[HSE] C [Fd-3m], interstitial O, neutral (remark: from a small supercell, whose images affect the defect strongly): d(O–C) for the 2 closest C atoms = 1.26 Å, k_stretch(O–C) for the 2 nearest C atoms = 61.9 eV/Å², d(O–C) for the 3rd–4th nearest C atoms = 1.86 Å, radial force constant per pair for the 3rd to 4th shortest O–C distances = 14.2 eV/Å²